W-O bond breaking by HF$_{2}$⁻(aq) in WO$_{3}$ modeled as a WO$_{2}$(OH)-OWO$_{2}$OH cluster, 6 further explicit waters, etchant at 1 mol/L, an alternative to the lowest path found, a path on which the metal first binds the new group
functional: ωB97M-V/SMD//B3LYP-D4
remark: this method missed its lab check; the metal has fewer neighbors than in many solids, so may react far more easily than its film; the metal may hold too few waters; ωB97M-V's barriers on metals are below measured ones; forms with a further bridge, which can be much lower, were left out
Gibbs free energy of activation ΔG‡ at 25 °C for the greatest climb from the reactants or any previously reached minimum: 53.9 kJ/mol

Si-Si bond breaking by HF in the presence of H$_{3}$O⁺ in water for silicon modeled as a SiH$_{2}$F-SiH$_{3}$ cluster, 3 further explicit waters, etchant at 1 mol/L, its parts already together, an alternative to the lowest path found, direct path with no adduct
functional: ωB97M-V/SMD//B3LYP-D4
remark: this method missed its lab check
Gibbs free energy of activation ΔG‡ at 25 °C for the greatest climb from the reactants or any previously reached minimum: 117.3 kJ/mol

H$_{3}$PO$_{4}$-mediated Si–N bond cleavage in the SiF$_{3}$-NHSi(NH$_{2}$)$_{3}$ cluster model of SiN_x in water, 3 further explicit waters, etchant at 1 mol/L, a second alternative to the lowest path found, associative path
functional: r2SCAN-D4/SMD//B3LYP-D4
remark: this method missed its lab check; ωB97M-V's Si-N barriers are far below those from measured etch rates
Gibbs free energy of activation ΔG‡ at 25 °C for the greatest climb from the reactants or any previously reached minimum: 38.3 kJ/mol

the aqueous cleavage of the Zr-O bond of Zr(OH)3-OZr(OH)3 (a cluster model of ZrO2) by H3PO4, 1 further explicit water, etchant at 1 mol/L, an alternative to the lowest path found, a path on which the metal first binds the new group
functional: PBE0-D3(BJ)/SMD//B3LYP-D4
remark: this method missed its lab check; the metal has fewer neighbors than in many solids, so may react far more easily than its film; the metal may hold too few waters; ωB97M-V's barriers on metals are below measured ones; forms with a further bridge, which can be much lower, were left out
Gibbs free energy of activation ΔG‡ at 25 °C for the greatest climb from the reactants or any previously reached minimum: 49.6 kJ/mol

wet-etch step in which aqueous H$_{3}$O⁺ hydrolyzes the Si-C bond of a Si(OH)$_{3}$-CH$_{2}$Si(OH)$_{3}$ cluster representing SiC or SiCO, 3 further explicit waters, etchant at 1 mol/L, dissociative path
functional: ωB97M-V/SMD//B3LYP-D4
remark: this method missed its lab check; probably too high, as the hydronium must stay beside the bond
Gibbs free energy of activation ΔG‡ at 25 °C for the greatest climb from the reactants or any previously reached minimum: 164.2 kJ/mol
common logarithm of the transition-state theory (TST) rate per bond per second in 1 molar etchant at 25 °C: -16.0
per-bond log_10(k$_{TST}$/L mol⁻¹ s⁻¹) at 25 °C in the dilute limit: -16.0

Ga–O bond cleavage in Ga(OH)$_{2}$(H$_{2}$O)-OGa(OH)$_{2}$(H$_{2}$O) (a cluster model of Ga$_{2}$O$_{3}$) by H$_{3}$PO$_{4}$ in aqueous solution, 3 further explicit waters, etchant at 1 mol/L, a path on which the metal first binds the new group
functional: ωB97M-V/C-PCM//B3LYP-D4
remark: this method missed its lab check; the metal has fewer neighbors than in many solids, so may react far more easily than its film; the metal may hold too few waters; ωB97M-V's barriers on metals are below measured ones; forms with a further bridge, which can be much lower, were left out
Gibbs free energy of activation ΔG‡ at 25 °C for the greatest climb from the reactants or any previously reached minimum: 35.2 kJ/mol
common logarithm of the transition-state theory (TST) rate per bond per second in 1 molar etchant at 25 °C: 6.6

Si–N scission by 2 HF(aq) in the Si(CH$_{3}$)$_{2}$(NH$_{2}$)-NHSiH$_{3}$ cluster representing SiCN, 3 further explicit waters, etchant at 1 mol/L, its parts already together, associative path
functional: r2SCAN-D4/SMD//B3LYP-D4
remark: this method missed its lab check; ωB97M-V's Si-N barriers are far below those from measured etch rates
Gibbs free energy of activation ΔG‡ at 25 °C for the greatest climb from the reactants or any previously reached minimum: 36.9 kJ/mol
log₁₀(k$_{TST}$/s⁻¹) per bond (25 °C, [preassociated etchant] = 1 M): 6.3

the aqueous cleavage of the Si-Si bond of SiH3-SiH3 (a cluster model of silicon) by water, 2 further explicit waters, in pure water, direct path with no adduct
functional: ωB97M-V/SMD//B3LYP-D4
remark: this method missed its lab check
Gibbs free energy of activation ΔG‡ at 25 °C for the greatest climb from the reactants or any previously reached minimum: 145.6 kJ/mol
base-10 logarithm of the per-bond Eyring rate (s⁻¹) in neat water at 25 °C: -12.7

Si-Si scission by F⁻(aq) (Si model cluster: Si(SiH$_{3}$)F$_{2}$-SiH$_{3}$), 4 further explicit waters, etchant at 1 mol/L, associative path
functional: LC-ωPBE-D3(BJ)/SMD//B3LYP-D4
remark: this method missed its lab check
Gibbs free energy of activation ΔG‡ at 25 °C for the greatest climb from the reactants or any previously reached minimum: 76.0 kJ/mol
common logarithm of the transition-state theory (TST) rate per bond per second in 1 molar etchant at 25 °C: -0.5

reaction in which water breaks the Si-F bond of aqueous Si(OH)$_{3}$-F, 6 further explicit waters, in pure water, associative path
functional: LC-ωPBE-D3(BJ)/SMD//B3LYP-D4
remark: this method missed its lab check
Gibbs free energy of activation ΔG‡ at 25 °C for the greatest climb from the reactants or any previously reached minimum: 64.4 kJ/mol
base-10 logarithm of the per-bond Eyring rate (s⁻¹) in neat water at 25 °C: 1.5

Si–O bond cleavage in Si(OH)$_{3}$-OH by H2O in the aqueous phase, 6 further explicit waters, in pure water, an alternative to the lowest path found, associative path
functional: r2SCAN-D4/SMD//B3LYP-D4
remark: this method missed its lab check
Gibbs free energy of activation ΔG‡ at 25 °C for the greatest climb from the reactants or any previously reached minimum: 66.7 kJ/mol

the aqueous cleavage of the Si-N bond of Si(NH2)2(OH)-NH2 (a cluster model of silicon nitride) by H2F3⁻, 3 further explicit waters, etchant at 1 mol/L, a second alternative to the lowest path found, associative path
functional: ωB97M-V/SMD//B3LYP-D4
remark: this method missed its lab check; ωB97M-V's Si-N barriers are far below those from measured etch rates
Gibbs free energy of activation ΔG‡ at 25 °C for the greatest climb from the reactants or any previously reached minimum: 33.5 kJ/mol

breaking of the silicon–silicon bond in Si(SiH$_{3}$)$_{3}$-SiH$_{3}$ (a molecular model of silicon) by the F⁻ anion with the NH$_{4}$⁺ cation in water, 3 further explicit waters, etchant at 1 mol/L, its parts already together, direct path with no adduct
functional: PBE0-D3(BJ)/SMD//B3LYP-D4
remark: this method missed its lab check
Gibbs free energy of activation ΔG‡ at 25 °C for the greatest climb from the reactants or any previously reached minimum: 143.9 kJ/mol
log₁₀(k$_{TST}$/s⁻¹) per bond (25 °C, [preassociated etchant] = 1 M): -12.4

cleavage of Si-O in Si(CH$_{2}$NH$_{2}$)(OH)$_{2}$-OSiH$_{3}$ by H$_{3}$PO$_{4}$ in water, Si(CH$_{2}$NH$_{2}$)(OH)$_{2}$-OSiH$_{3}$ being a cluster model of either a low-k film or a silane monolayer, 3 further explicit waters, etchant at 1 mol/L, associative path
functional: ωB97M-V/C-PCM//B3LYP-D4
remark: this method missed its lab check
Gibbs free energy of activation ΔG‡ at 25 °C for the greatest climb from the reactants or any previously reached minimum: 51.6 kJ/mol
common logarithm of the transition-state theory (TST) rate per bond per second in 1 molar etchant at 25 °C: 3.8

cleavage of the Al–P bond by HF in water for the AlCl2(H2O)-PH2 cluster model of AlP, with 3 extra explicit water molecules and 1 M etchant, route where the new group first attaches to the metal
functional: DLPNO-CCSD(T)/CBS//B3LYP-D4 plus ωB97M-V/SMD solvation
remark: this method missed its lab check; the metal has fewer neighbors than in many solids, so may react far more easily than its film; the metal may hold too few waters; ωB97M-V's barriers on metals are below measured ones
Gibbs free energy of activation ΔG‡ at 25 °C for the greatest climb from the reactants or any previously reached minimum: 56.6 kJ/mol
common logarithm of the transition-state theory (TST) rate per bond per second in 1 molar etchant at 25 °C: 2.9

aqueous cleavage of the Si-H bond of SiH2(NH2)-H (a cluster model of hydrogen-rich nitride or polysilazane) by HF, 3 further explicit waters, etchant at 1 mol/L, associative path
functional: DLPNO-CCSD(T)/CBS//B3LYP-D4 plus ωB97M-V/SMD solvation
remark: this method missed its lab check; probably overstates the barrier, as another protonated group would leave first
Gibbs free energy of activation ΔG‡ at 25 °C for the greatest climb from the reactants or any previously reached minimum: 113.5 kJ/mol
common logarithm of the transition-state theory (TST) rate per bond per second in 1 molar etchant at 25 °C: -7.1

the aqueous cleavage of the Ge-Ge bond of GeH(GeH3)(OH)-GeH3 (a cluster model of germanium) by water (helped by H3PO4), 3 further explicit waters, etchant at 1 mol/L, an alternative to the lowest path found, direct path with no adduct
functional: r2SCAN-D4/SMD//B3LYP-D4
remark: this method missed its lab check; the vibrations don't confirm a saddle; ωB97M-V's barriers for Ge and SiGe are far above those from measured etch rates
Gibbs free energy of activation ΔG‡ at 25 °C for the greatest climb from the reactants or any previously reached minimum: 144.1 kJ/mol

the aqueous cleavage of the Ga-N bond of GaCl2(H2O)-NHGa(OH)2(H2O) (a cluster model of GaN) by H3PO4, 3 further explicit waters, etchant at 1 mol/L, a path on which the metal first binds the new group
functional: PBE0-D3(BJ)/SMD//B3LYP-D4
remark: this method missed its lab check; the metal has fewer neighbors than in many solids, so may react far more easily than its film; the metal may hold too few waters; ωB97M-V's barriers on metals are below measured ones; forms with a further bridge, which can be much lower, were left out
Gibbs free energy of activation ΔG‡ at 25 °C for the greatest climb from the reactants or any previously reached minimum: 63.5 kJ/mol
common logarithm of the transition-state theory (TST) rate per bond per second in 1 molar etchant at 25 °C: 1.7

silicon nitride wet-etch step in which water, aided by H$_{3}$PO$_{4}$, cleaves the Si-N bond of the model cluster Si(NH$_{2}$)$_{3}$-N(SiH$_{3}$)$_{2}$ in aqueous solution, 3 further explicit waters, etchant at 1 mol/L, an alternative to the lowest path found, associative path
functional: PBE0-D3(BJ)/SMD//B3LYP-D4
remark: this method missed its lab check; ωB97M-V's Si-N barriers are far below those from measured etch rates
Gibbs free energy of activation ΔG‡ at 25 °C for the greatest climb from the reactants or any previously reached minimum: 61.6 kJ/mol

the aqueous cleavage of the Si-N bond of Si(OSiH3)3-NHSiH3 (a cluster model of silicon oxynitride) by two HF, 3 further explicit waters, etchant at 1 mol/L, its parts already together, associative path
functional: LC-ωPBE-D3(BJ)/SMD//B3LYP-D4
remark: this method missed its lab check; ωB97M-V's Si-N barriers are far below those from measured etch rates
Gibbs free energy of activation ΔG‡ at 25 °C for the greatest climb from the reactants or any previously reached minimum: 49.0 kJ/mol
log₁₀(k$_{TST}$/s⁻¹) per bond (25 °C, [preassociated etchant] = 1 M): 4.2

the aqueous cleavage of the Si-O bond of Si(CH=CH2)(CH3)2-OSiH3 (a cluster model of a silylated oxide or low-k film) by F⁻, 3 further explicit waters, etchant at 1 mol/L, associative path
functional: r2SCAN-D4/SMD//B3LYP-D4
remark: this method missed its lab check
Gibbs free energy of activation ΔG‡ at 25 °C for the greatest climb from the reactants or any previously reached minimum: 84.7 kJ/mol
common logarithm of the transition-state theory (TST) rate per bond per second in 1 molar etchant at 25 °C: -2.0

the aqueous cleavage of the Si-Si bond of Si(OH)F-Si on an edge of a ten-atom cage cut from silicon and capped with H, as on a (100) face (a cluster model of silicon) by HF with H3O⁺, 3 further explicit waters, etchant at 1 mol/L, its parts already together, a second alternative to the lowest path found, associative path
functional: ωB97M-V/SMD//B3LYP-D4
remark: this method missed its lab check
Gibbs free energy of activation ΔG‡ at 25 °C for the greatest climb from the reactants or any previously reached minimum: 85.1 kJ/mol

aqueous cleavage of the Sn-O bond of Sn(CH3)(OH)2-OSn(OH)2CH3 (a cluster model of a tin-oxo resist) by HO2⁻ (keeping its O-O bond), 3 further explicit waters, etchant at 1 mol/L, a path on which the metal first binds the new group
functional: ωB97M-V/C-PCM//B3LYP-D4
remark: this method missed its lab check; a lower path may exist; the metal has fewer neighbors than in many solids, so may react far more easily than its film; the metal may hold too few waters; ωB97M-V's barriers on metals are below measured ones; forms with a further bridge, which can be much lower, were left out
Gibbs free energy of activation ΔG‡ at 25 °C for the greatest climb from the reactants or any previously reached minimum: 36.0 kJ/mol
common logarithm of the transition-state theory (TST) rate per bond per second in 1 molar etchant at 25 °C: 6.5

aqueous cleavage of the Ge-O bond of GeH2(GeH3)-OH (a cluster model of germanium) by HF with H3O⁺, 3 further explicit waters, etchant at 1 mol/L, its parts already together, associative path
functional: LC-ωPBE-D3(BJ)/SMD//B3LYP-D4
remark: this method missed its lab check; rough, as its top isn't a saddle
Gibbs free energy of activation ΔG‡ at 25 °C for the greatest climb from the reactants or any previously reached minimum: 14.3 kJ/mol
log₁₀(k$_{TST}$/s⁻¹) per bond (25 °C, [preassociated etchant] = 1 M): 10.3